First-principles data

At the MS1 level, a sheet of CoO8Cl2 shows a computed maximum bandgap in the neighbourhood of the Fermi energy of 2.609 eV and a computed E_LUMO − E_HOMO of 2.609 eV.